{"formula": "pyrochlore indium germanate(211) slab", "case": "atoms: as cut", "xc": "band alignment in G0W0 (on r²SCAN's bands)", "IP (G0W0) [eV]": 8.08, "E_vac − E_CBM (G_0W_0) [eV]": 4.58}
{"formula": "Hf5Ga2C3", "sg": "R-3m", "xc": "r2SCAN", "mean atomic volume [A^3/atom]": 15.5}
{"formula": "karrooite (MgTi2O5)", "sg": "Cmcm", "xc": "r2SCAN", "self-trapped electron level depth [eV]": 0.90, "electron self-trapping energy [eV]": 0.24, "self-trapping energy of a metal- or metalloid-centered electron polaron [eV]": 0.24}
{"formula": "Mg2ZnTe3", "sg": "Cmc21", "xc": "HSE06", "theoretical E_g [eV]": 2.97}
{"formula": "Bi₈CuSi₇O₂₈", "sg": "P1", "xc": "r2SCAN", "formation energy from the elements [eV per atom]": -2.04}
{"formula": "gehlenite C2AS", "xc": "HSE06", "theoretical E_g [eV]": 6.09, "lab value": "optical gap 5.74 eV (tetragonal, powder, host absorption edge, undoped, diffuse reflectance)"}
{"formula": "CuNb3O8", "sg": "P21/c", "xc": "r2SCAN", "incompressibility [GPa]": 141}
{"formula": "BaSr₂(AsO₄)₂", "sg": "R3̄m", "xc": "r2SCAN", "self-trapping energy E_ST of a hole [eV]": 1.006, "depth of the hole polaron level [eV]": 2.81}